First-principles data

With r²SCAN, we obtain for CuCoBa2N2 [Pmmm, #47] a density of states within about 0.4 eV of the Fermi level of 0.428 states/eV per atom, a largest spin moment on one atom of 1.540 μB and a spin polarisation near the Fermi level of -3.70 %.